DFT results

HSE06 on r²SCAN geometries run on amorphous InGaZnO4 of low density (5.53 g/cm³), In atom (with a share of the trapped electrons; neighbours O at 2.07, 2.19 and 2.23 Å; nearest metal In at 2.93 Å; 2.23 Å from the defect) at an O vacancy holding one H (charge -1; as H on metal; the missing O was bonded to 3 In and 1 Ga; nearest metals Ga at 2.0 Å, In at 2.2 Å, In at 2.3 Å, In at 2.7 Å and In at 3.0 Å) (remark: such values missed their lab check, which had only other elements; a learned potential made the glass; metals trap two of the electrons, and in HSE06 such forms are almost never as stable as charge +1) finished: quadrupole coupling constant C_Q of ¹¹⁵In = -402 MHz, η_Q = 0.37